Simulation summary

| Crystal | Space group | Case | Theory | Remark | Result |
|---|---|---|---|---|---|
| the gas-phase dissociation Se(vinyl) → Se + C2H3 | - | - | r2SCAN-D4//ωB97X-D3(BJ) | not checked against measurements | bond dissociation energy at 0 K 3.21 eV |
| alpha-phase Al2O3 with a clean exposed (0001) plane | - | ordered monolayer of the thiol C12H23F3S (R-SH → RS* + H*, R = 12,12,12-trifluorododecyl, H* on a surface anion), grafting density 3.41 molecules/nm², 2 per simulation cell | rev-vdW-DF2 | - | tail gauche bond count 0 per cell; average number of molecule–surface bonds 1 per molecule; average S(molecule)–Al(surface) bond distance 2.22 Å |
| InGaZnO4 | P2/m | complex formed by Sn replacing In and an O-site vacancy, cation-ordered, In site with 6 O neighbours (mean 2.19 Å) and O site with 3 In + 1 Zn neighbours (mean 2.12 Å), moment 1 μB in charge state +2 and 0 μB in charge state +1 | r2SCAN + one-dimensional multiphonon theory with HSE06 coupling | one charge is never the lowest (negative U); the pair isn't bound at some charges; near or past the s-wave limit, so it only shows fast capture; such values missed their lab check badly, and real capture can be far faster | electron capture cross section by direct multiphonon emission at room temperature for the defect in charge state +2 9.4e-12 cm² |
| a-SiO2 (4.1 OH/nm²) | - | inhibitor layer of butylamine (bound by BuNH2 + OH* → C4H10N* + H2O), surface cell area 1.45 nm² | r2SCAN+rVV10 | this method missed its lab check on layers' densities and losses; one patch of a glass that a learned potential made; the full layer is unfavourable at 200 °C and 100 Pa; the slab has a lower form; this layer may not form | saturation coverage, until sites run out or further molecules gain over 0.6 eV less than the first 3.4 molecules per nm² |
| gaseous TeH | - | name: tellurium monohydride | ωB97M-V//ωB97X-D3(BJ) | - | Te 5p component of the MO emptied upon vertical ionization 100 %; root-mean-square (RMS) radius of the orbital from which the electron is removed in vertical ionization 1.6 Å |
| clean Cu(111) surface | - | tetrakis(dimethylamido)molybdenum adsorbed, surface cell area 0.88 nm² | r2SCAN+rVV10 | crowded by its periodic images | adsorption-induced dipole moment per cell, positive if its positive end points away from the surface 0.92 e Å; Φ(with adsorbate) − Φ(without adsorbate) -1.89 eV; zero-point energy (ZPE) contribution to the adsorption energy 0.07 eV; harmonic-limit adsorption entropy at 250 °C, 1 bar -262 J/(mol K) |
| gas-phase dissociative ionization e⁻ + NiF(dmap) → Ni(dmap)⁺ + F + 2 e⁻ | - | dmap: 1-dimethylamino-2-propoxo | r2SCAN-D4//ωB97X-D3(BJ) | not checked against measurements | 0 K thermochemical threshold energy 11.67 eV |
| gaseous CH3NCNCH3 | - | - | ωB97M-V//ωB97X-D3(BJ) | not checked against measurements | first adiabatic ionization energy 8.66 eV |
| substrate-free ZrO2 film with a thickness of 8 cation layers, cut parallel to the (111) plane of the polar Pca21 crystal | - | P along c, adsorption of 1 OH⁻ on the P+ surface and 1 H⁺ on the P− surface per 46 Å² | PBEsol on r2SCAN+rVV10 geometries | not checked against measurements | E_surf (mean of both faces, relative to the crystal and free H2O at 0 K) 0.93 J/m2; E − E_ref (ref.: bulk monoclinic P21/c with isolated H2O at 0 K) 218.5 meV per cation; energy of the parent bulk crystal relative to the bulk monoclinic (P21/c) phase 52.3 meV per cation; ΔE per surface charge pair added by H2O uptake, vs. the bare slab (negative if favorable) -2.550 eV |
| CH3I adsorbed on the (100) facet of RuAl with Al as the terminating layer | - | - | r2SCAN+rVV10//rev-vdW-DF2 | the same calculation in rev-vdW-DF2 missed its lab check on binding energies | ΔG of adsorption at 200 °C and a pressure of 10 Pa, harmonic adsorbate model 0.56 eV; ΔG of adsorption at 300 °C and a pressure of 10 Pa, harmonic adsorbate model 0.77 eV; ΔG of adsorption at 400 °C and a pressure of 10 Pa, harmonic adsorbate model 0.98 eV |
| Σ33 (225)[1-10] symmetric tilt grain boundary in CsCl-type NiAl | - | - | PBEsol + Landauer transport | the same calculation in r2SCAN missed its lab check on pure metals' clean boundaries; a lower structure may exist; may depend on the cell's size | specific resistance (resistance × area) 0.431 fΩ m²; ⟨R⟩, average electron reflection probability 30.8 %; specific Landauer conductance (per unit area) 0.7153 ×10¹⁵ S/m² |
| Si | Fd-3m | PKA on the Si sublattice, 144-atom simulation box at 0 K, one trajectory at recoil energy 27.1 eV, 4 bonded Si neighbours, knock-on along [-0.04 -0.73 1] at 35° to the direction towards one of them, Si atom 3.8 Å forward along the recoil axis and 0.6 Å off it | r2SCAN molecular dynamics | - | PE at 3.32 fs, referenced to the perfect lattice 1.47 eV; PE at 5.03 fs, referenced to the perfect lattice 3.38 eV; PE at 7.76 fs, referenced to the perfect lattice 6.86 eV; PE at 10.77 fs, referenced to the perfect lattice 7.76 eV; PE at 16.13 fs, referenced to the perfect lattice 6.36 eV; PE at 24.42 fs, referenced to the perfect lattice 11.09 eV |